{"formula": "Al self-diffusion along the Σ7 (321)[-111] symmetric tilt grain boundary in fcc Al", "xc": "r2SCAN", "remark": "this method missed its lab check", "Al vacancy formation energy [eV]": 0.35, "aluminum self-interstitial formation energy [eV]": 0.42}